First-principles data

| Compound | Symmetry | Case | Theory | Remark | Result |
|---|---|---|---|---|---|
| a 2-atom Nb cluster on Ru(0001), with a quarter layer of O in hcp hollows (2×2) | - | lowest form found, including any reaction with the surface | RPBE | the same calculation in r2SCAN+rVV10 missed its lab check; it reacts with the surface, and a lower structure may well be missing | binding energy per atom relative to isolated adatoms (positive = bound) 0.67 eV; energy per atom relative to the bulk metal -1.55 eV; mean adsorption energy per atom relative to free atoms (positive = exothermic) 7.94 eV |
| zinc-blende GaAs | F-43m | Mg on Ga's site next to a vacancy of As, in its lowest form at each charge | HSE06 | - | minimum eigenvalue of the elastic dipole tensor P(q = -1), electron chemical potential at the VBM (positive for a defect that expands the host) -11.0 eV; middle principal elastic dipole moment at charge -1, Fermi level at VBM (sign convention: positive expands the crystal) -10.1 eV; elastic dipole tensor, max. principal value (q = -1, EF at VBM, > 0 for expansion) -1.6 eV |
| tungsten (W) | Im-3m | ordered alloy with Mn on 1 of 16 W sites, W15Mn (Pm-3m), neutral cell, [100] uniaxial tension with lateral and shear stresses relaxed | RPBE | - | true stress σ at a tensile strain of 15% 24.8 GPa; true stress σ at a tensile strain of 16.2% 24.6 GPa; true stress σ at a tensile strain of 17.5% 23.7 GPa |
| amorphous In-Ga-Zn-O (In:Ga:Zn = 3:1:1) | - | In atom (bonded to 5 O at 2.06 to 2.26 Å), quenched, defect-free, sample ID 5 | LAK on r2SCAN geometries | such values missed their lab check, which had only other elements; a learned potential made the glass; the sign means little, as η is near 1 | indium-115 quadrupolar coupling C_Q -162 MHz |
| glassy GeSe2 | - | one triplet O2 molecule, most stable site in a single supercell, center 3.42 Å from the nearest unperturbed host atom, shortest guest–host distance d(O–Se) = 3.30 Å, static | r2SCAN+rVV10 | a learned potential made the glass; the search can miss sites where the gas takes an electron or reacts | q_Bader(molecule) -0.06 e; spin moment on the molecule normalized to the free-molecule value 0.99; molecular bond length 1.227 Å; maximum displacement d_max of any glass atom 0.10 Å; strain energy stored in the glass 0.01 eV |
| ZrSSe (Se-Zr-S from the bottom) on ZrS2 bilayer in AbC BcA stacking | - | sites labeled bottom to top, uppercase for anions and lowercase for cations, strained to the same lattice parameter | optB86b-vdW | not checked against measurements | valence band edge referenced to the upper vacuum level -5.885 eV; conduction band edge with respect to the vacuum level above the slab -5.447 eV |
| SiO2(101) surface (α-cristobalite) bearing 4.9 OH/nm² as single silanols | - | reaction O-Fe(iPr-amd)* + NH3 → O-Fe(NH2)* + HiPr-amd (co-reactant's ligand exchange; following O-H* + Fe(iPr-amd)2 → O-Fe(iPr-amd)* + HiPr-amd; the grafted Fe is bonded to one O and one OH of the surface; iPr-amd = N,N'-diisopropylacetamidinato), 1.63 nm² slab cell | transition-state theory on ωB97M-V//r2SCAN+rVV10 | r2SCAN+rVV10 missed its lab check on barriers; the products lie above the transition state | log10 r (r in s⁻¹ per free site), from the gas phase at 1 Torr and 200 °C 2.2; log10 r (r in s⁻¹ per free site), from the gas phase at 1 Torr and 300 °C 2.2; log10 r (r in s⁻¹ per free site), from the gas phase at 1 Torr and 400 °C 2.2; log10(k/s⁻¹) from the adsorbed state at 100 °C 0.9; log10(k/s⁻¹) from the adsorbed state at 200 °C 3.3; log10(k/s⁻¹) from the adsorbed state at 300 °C 4.8 |
| NO adsorbate on Ir(111) with a preadsorbed Me-amd density of 2.5 nm⁻² | - | 1.61 nm² cell, Me-amd: N,N'-dimethylacetamidinate | r2SCAN+rVV10//rev-vdW-DF2 | the same calculation in rev-vdW-DF2 missed its lab check on clean surfaces; the clean surface's cell may differ in width | adsorption energy difference from the bare surface (positive if weaker) -0.26 eV |